Simulation summary

monoclinic HfO2 (P21/c), interstitial Ir, charge 0, spin 1/2, about C1 symmetry, nucleus: Hf with 7 O at 2.09 to 2.27 Å and 1 Ir at 2.55 Å, 2.55 Å from the atom with the most spin
functional: HSE06
remark: this charge is never the stable one
N↑ − N↓ in the atom's Voronoi cell: 0.065 electrons
PAW-sphere s spin population of the atom: 0.001 electrons
p-orbital spin population in the atom's PAW sphere: 0.003 electrons
Nd↑ − Nd↓ in the atom's PAW sphere: 0.051 electrons